Compound, Symmetry, Case, Theory, Ionisation energy [eV]
Na4GaI5, C2/m, "(100) surface, 13.1 Å film", vdW-DF2, 5.18